First-principles data

MoO<sub>2</sub>Cl<sub>2</sub> on an initially clean (110) surface of RuAl, adsorbed without dissociation, 1.00/nm² / r2SCAN+rVV10 (remark: partly dissociated, with a bond stretched by over 18%; at best metastable, as a reacted form is lower in r2SCAN+rVV10) / shortest bond from adsorbate Mo to surface Al 2.94 Å / shortest bond from adsorbate Mo to surface Ru 2.50 Å / shortest bond from adsorbate Cl to surface Ru 2.41 Å / shortest bond from adsorbate Cl to surface Al 2.46 Å / shortest bond from adsorbate O to surface Ru 2.10 Å / shortest bond from adsorbate O to surface Al 1.88 Å
product complex of the gas-phase protolysis Ru(EtCp)(dmpd) + CH3OH → Ru(CH3O)(EtCp) + Hdmpd, singlet; Hdmpd: 2,4-dimethyl-1,3-pentadiene, dmpd: 2,4-dimethylpentadienyl / ωB97M-V//ωB97X-D3(BJ) (remark: not checked against measurements) / enthalpy at 298 K relative to the separated reactants 40.6 kJ/mol
nickel (100) surface, bare before adsorption, with 1.0 × 10¹⁴ H atoms/cm² adsorbed, removal of one surface atom as Ni(g), cell area 0.96 nm² / rev-vdW-DF2//r2SCAN+rVV10 (remark: not checked against measurements; an upper bound) / removal energy (at the easiest site found, with any ligands taken from the surface) 5.45 eV
MoSi2 (I4/mmm), Ga on Si's site / PBEsol + defect scattering theory (remark: not checked against measurements; only the initial slope, as a whole at.% may add far less; may not be converged with the cell's size) / residual resistivity in the dilute limit (averaged over directions) 9.74 μΩ cm per at.%
disilicon dinitride oxide (No. 36), N antisite on the O site paired with a N antisite on the O site, charge 0, atom: N with 1 N at 1.57 Å and 2 Si at 1.74 Å, part of the defect / PBEsol ΔSCF on r2SCAN geometries (remark: such values missed their lab check) / core-level N 1s binding-energy shift (relative to the perfect crystal) 0.54 eV
gaseous SiF4(py), name: tetrafluoro(pyridine)silicon / B2GP-PLYP-D3(BJ)//ωB97X-D3(BJ) (remark: not checked against measurements) / vertical ionization energy 10.72 eV / adiabatic ionization energy (the cation is in loosely held pieces) 9.36 eV / vertical electron affinity 0.19 eV / adiabatic electron affinity 0.84 eV / anion vertical detachment energy 1.62 eV
adsorbed SiHN(C(CH<sub>3</sub>)(NCH<sub>3</sub>))(CH<sub>3</sub>) on the (111) surface of rhodium / RPBE//rev-vdW-DF2 (remark: the same calculation in rev-vdW-DF2 missed its lab check; some starts fell apart, so it may be short-lived) / formation energy (against CH4(g), NH3(g), SiH4(g) and H2(g)) 3.99 eV
silicon vacancy near the interface between SiO<sub>2</sub> and Si<sub>0.75</sub>Ge<sub>0.25</sub>(001) strained to the Si lattice, 4.8 Å deep in Si<sub>0.75</sub>Ge<sub>0.25</sub> from interface 2, site coordinated by 1 Ge and 3 Si / TASK (remark: one site in one model; a nearby site is lower; a lower state of another sort isn't counted; the same calculation in HSE06 missed its lab check) / effective correlation energy U (charge 0) 0.77 eV
silicon (No. 227), interstitial oxygen atom at the Frank partial dislocation bounding an extrinsic stacking fault, Burgers vector 1/3⟨111⟩, line along ⟨110⟩, fault plane (111), core structure: 5/7 ring, with every atom fourfold, one defect per 15.4 Å of line / r2SCAN / distance from O to its nearest atom (in the bulk, charge 0) 1.61 Å / Löwdin charge of O (in the bulk, charge 0) -0.81 e / relaxation volume (in the bulk, charge 0) 12.3 Å³
ferroelectric LN, substitutional Ce impurity at the Li site / r2SCAN (remark: this charge state isn't settled) / distance from the Ce atom to its nearest neighbour, O (charge +3) 2.15 Å / displacement of the Ce atom from the lattice site (charge +3) 0.44 Å / distance from the Ce atom to its nearest neighbour, O (charge +2) 2.23 Å / displacement of the Ce atom from the lattice site (charge +2) 0.57 Å / distance from the Ce atom to its nearest neighbour, O (charge +1) 2.20 Å / displacement of the Ce atom from the lattice site (charge +1) 0.67 Å
diamond-cubic germanium (No. 227), vacancy paired with the vacancy, at the measured lattice, charge -2, spin 1, about C2h symmetry, nucleus: Ge with 4 Ge at 2.45 to 2.52 Å, 2.52 Å from the atom with the most spin, mean of 4 alike / r2SCAN on HSE06 geometries (remark: the ground state is unsure; probably depends on the cell's size; the isotropic part lacks core polarization) / isotropic ⁷³Ge hyperfine coupling a -6.43 MHz / axial ⁷³Ge hyperfine coupling b (A∥ = a + 2b) -1.01 MHz
the reaction SiCl2* → SiCl* + Cl* on Ni/Si-terminated NiSi(111) precovered with 3.5 Cl per nm², 1.16 nm² cell / optB88-vdW//rev-vdW-DF2 (remark: not checked against measurements) / reaction energy (each species adsorbed separately) -0.57 eV
amorphous indium-gallium oxide (3:1 In:Ga), Ga atom (bonded to 4 O at 1.83 to 1.91 Å) (the higher in coupling of 2 such), quenched structure 3, no defects / r2SCAN (remark: such values missed their lab check; a learned potential made the glass; the sign means little, as η is near 1) / quadrupole coupling C_Q of ⁷¹Ga 10.8 MHz / field-gradient asymmetry η 0.95
TiN(001)/a-HfO<sub>2</sub>/TiN(001) MIM structure with 5.2 added oxygen atoms per nm², Ti atom (bonded to 4 N at 2.02 to 2.20 Å and 2 O at 2.07 to 2.23 Å; 2.2 Å from the defect's centre; in the electrode's outer plane) at an N vacancy (in the electrode's outer plane) in a stack / LAK ΔSCF on r2SCAN geometries (remark: atoms' shifts narrowly missed their lab check; one small model of the interface; the stack has a lower, rebuilt form; atoms move off their sites) / core-level Ti 2p3/2 binding energy (from the Fermi level, calibrated to one measured line) 455.91 eV / core-level Ti 2p binding-energy shift (relative to the mean line inside the electrode without the defect) 0.98 eV
Ti(N(CH3)2)2(CH3)Cl adsorbed on Al-terminated γ-TiAl(110) / rev-vdW-DF2 / longest Ti-N bond length within the adsorbate 2.29 Å / longest C-N bond length within the adsorbate 1.49 Å / Ti-Cl bond length within the adsorbate 2.43 Å
a-InGaZnO<sub>4</sub> obtained at a quenching rate of 270 K ps⁻¹, O atom (bonded to 2 In and 2 Zn; 3.75 Å from the defect) at an O vacancy (charge +2; the missing O was bonded to 2 In and 2 Zn; nearest metals Zn at 1.6 Å, Zn at 1.9 Å, In at 2.5 Å, In at 2.6 Å and Ga at 3.0 Å) / LAK on r2SCAN geometries (remark: such values missed their lab check; a learned potential made the glass; includes a lasting rearrangement of the glass) / quadrupole coupling C_Q of ¹⁷O 3.39 MHz
AlAuLu (No. 189), DFT-r2SCAN optimised crystal structure / PBEsol / mean Fermi velocity 4.89 ×10⁵ m/s
the gas-phase oxidative addition Pt(CH3)2(CO) + SiH4 → PtH(SiH3)(CH3)2(CO) / PBE0-D3(BJ)//ωB97X-D3(BJ) (remark: the same calculation in ωB97M-V missed its lab check on transition metals' reaction enthalpies; the bond is only partly broken in the product) / reaction enthalpy at 298 K -84.5 kJ/mol
a free-standing (100) film of 8 cation layers cut from tetragonal (P42/nmc) ZrO2, indexed on a 3.6 × 3.6 × 5.2 Å cell, with 3 × (O replaced by NH) on each face per 37 Å² cell / r2SCAN+rVV10 (remark: not checked against measurements; it may have no barrier to the lower form; sensitive to the arrangement of H; only metastable) / mean bond length of NH bound to 3 cations (at the face with the lower vacuum level) 2.26 Å / mean Bader charge of NH bound to 3 cations (at the face with the lower vacuum level) -1.22 e / mean bond length of NH2 bound to 2 cations (at the face with the lower vacuum level) 2.38 Å / mean Bader charge of NH2 bound to 2 cations (at the face with the lower vacuum level) -0.67 e / mean bond length of O bound to 3 cations (at the face with the lower vacuum level) 2.15 Å / mean Bader charge of O bound to 3 cations (at the face with the lower vacuum level) -1.34 e
hydrogen-passivated silicon (001) 2×1 surface at −1.5% strain parallel to the surface, neutral Ge atom on Si's site, surface supercell of 2.29 nm² / r2SCAN+rVV10 / mean length of the Ge atom's bonds to the host (in the sixth atomic layer) 2.37 Å / mean length of the Ge atom's bonds to the host (in the ninth atomic layer) 2.37 Å
bare m-HfO<sub>2</sub>(-111) surface, ordered monolayer of the thiol C8H18S (R-SH → RS* + H*, R = octyl, H* on a surface anion), coverage 4.58 molecules nm⁻², 2 per surface cell / rev-vdW-DF2 (remark: this kind of calculation missed its lab check; such tilts were far too large; protons moved, so the layer isn't quite the equation's product) / mean tilt of the tails from the surface normal 40.5 degrees
otherwise uncovered (10-10) surface of GaN, reaction OH* → O* + H* (decomposition of an adsorbed fragment; the group's H moves to a surface N atom that is three or more bonds from its site, and its O atom bonds to a surface Ga atom that is two bonds from its site) at two bonded surface atoms (Ga-OH and N-H), surface supercell of 1.32 nm² / RPBE//r2SCAN+rVV10 (remark: not checked against measurements) / reaction energy 0.74 eV / reaction energy (to the product, at the best site found) 0.32 eV
one N atom replacing one O atom in amorphous Ga-Zn oxide (Ga:Zn atomic ratio 1:2), O site, first-shell Zn at 1.96, 1.97, 1.99 and 2.00 Å in the undefected cell / r2SCAN (remark: a learned potential made the glass; not checked against measurements, and a related check on crystals missed; one site in one model) / transition level above valence band (+1/-1) 0.48 eV
extra Zn atom in organosilicate glass (SiCOH) with one methyl group to each Si, mean over the most stable site of each cell / r2SCAN+rVV10 on r2SCAN geometries (remark: not checked against measurements; the glass is a bond-switching model) / transition level above valence band (+2/+1) 1.84 eV / transition level above valence band (+1/0) 1.84 eV